Computed values

* Al2O3 (amorphous, 7.2 surface OH per nm²), I atom (no bond to the surface; accepting 3 H bonds from O) of reacted HI (split into I (with no bond to the surface) and H (on O)), coverage 0.90 per nm²: PBEsol ΔSCF on r²SCAN+rVV10 geometries (remark: its lab check passed, but had no case like this; one small patch, and a learned potential made the glass; the surface is metastable, as it has a lower form; other products may be lower) E_B(I 3d5/2) (adsorbate-free surface E_vac = 0, calibrated to one experimental line) 624.07 eV
* Si(100)-(2×1), with one Cl on each dimer atom, I atom (in H2ISi; bonded to Si) of reacted SiH2I2 (split into ClH2ISi (with Cl from the slab, with no bond to the surface) and I (on Si)), coverage 0.85 per nm²: HSE06 ΔSCF on r²SCAN+rVV10 geometries (remark: its lab check passed, but had no case like this; other products may be lower) E_B(I 3d5/2) (adsorbate-free surface E_vac = 0, calibrated to one experimental line) 625.92 eV
* Mo(110), with half a layer of O in threefold hollows (2×1), I atom (bonded to Hf, and to 3 Mo of the surface) of intact adsorbed HfI4, coverage 0.89 per nm²: RPBE ΔSCF on r²SCAN+rVV10 geometries (remark: its lab check passed, but had no case like this) I 3d5/2 core-level binding energy relative to E_F (calibrated against one experimental peak) 619.86 eV
* Ir(111), with a quarter layer of O in fcc hollows (2×2), I atom (bonded to Hf) of intact adsorbed HfI4, coverage 0.98 per nm²: RPBE ΔSCF on r²SCAN+rVV10 geometries (remark: its lab check passed, but had no case like this; partly dissociated, with a bond stretched by over 18%; at best metastable, as a reacted form is lower; a bond of the surface opens) I 3d5/2 core-level binding energy relative to E_F (calibrated against one experimental peak) 618.81 eV
* surface-hydroxylated m-HfO2(-111) (2.3 OH_t and 2.3 OH_br per nm²), I atom (in HfI3; bonded to Hf, and to Hf of the surface; accepting 2 H bonds from O; one of 2 alike) of the adsorbed product of the step O-H* + HfI4 → O-HfI3* + HI, coverage 0.76 per nm²: HSE06 ΔSCF on r²SCAN+rVV10 geometries (remark: its lab check passed, but had no case like this; the product may have lower forms) E_B(I 3d5/2) (adsorbate-free surface E_vac = 0, calibrated to one experimental line) 624.11 eV
* bare RuAl (110) substrate, I atom (bonded to Hf, and to Al and 2 Ru of the surface; one of 2 alike) of intact adsorbed HfI4, coverage 1.00 per nm²: r²SCAN ΔSCF on r²SCAN+rVV10 geometries (remark: its lab check passed, but had no case like this; partly dissociated, with a bond stretched by over 18%) I 3d5/2 core-level binding energy relative to E_F (calibrated against one experimental peak) 619.87 eV
* amorphous SiO2 with 4.1 OH per nm², I atom (bonded to Hf; I-Hf 2.82 Å; one of 2 alike) of intact adsorbed HfI4, coverage 0.69 per nm²: PBEsol ΔSCF on r²SCAN+rVV10 geometries (remark: its lab check passed, but had no case like this; one small patch, and a learned potential made the glass; the surface is metastable, as it has a lower form) E_B(I 3d5/2) (adsorbate-free surface E_vac = 0, calibrated to one experimental line) 624.21 eV
* bare NiAl (110) substrate, I atom (bonded to 2 Ni of the surface; one of 2 alike) of intact adsorbed SiH2I2, coverage 1.08 per nm²: RPBE ΔSCF on r²SCAN+rVV10 geometries (remark: its lab check passed, but had no case like this; partly dissociated, with a bond stretched by over 18%) I 3d5/2 core-level binding energy relative to E_F (calibrated against one experimental peak) 620.06 eV
* bare Cu(111), I atom (bonded to C, and to 2 Cu of the surface) of intact adsorbed CH3I, coverage 1.14 per nm²: RPBE ΔSCF on r²SCAN+rVV10 geometries (remark: its lab check passed, but had no case like this) I 3d5/2 core-level binding energy relative to E_F (calibrated against one experimental peak) 620.54 eV